DFT results

Compound, Case, Theory, Remark, Result
acetic acid-assisted cleavage of the Si-Si bond in the Si model cluster SiH2(SiH3)-SiH3 by HF in water, "explicit solvation by 3 extra waters, 1 molar etchant in preassociated form, associative channel", ωB97M-V/SMD//B3LYP-D4, "this method missed its lab check; in ωB97M-V/SMD it lies below a neighboring minimum, so is no barrier from that side", "relative Gibbs free energy of TS1 (Si-F bond forming and 3 H transfers, 25 °C, separated reactants set to zero) 80.4 kJ mol⁻¹"
Ge-Sn bond breaking by H2O in the water-solvated GeH3-SnH3 cluster model of GeSn, "neat H₂O, direct path not via an adduct, 3 added explicit H₂O", LC-ωPBE-D3(BJ)/SMD//B3LYP-D4, "this method missed its lab check; no saddle was found, so a constrained structure stands in for it; a structure keeps a stray imaginary mode", G(TS1) − G(separated reactants) for Ge-O formation and Ge-Sn cleavage at 25 °C 151.0 kJ mol⁻¹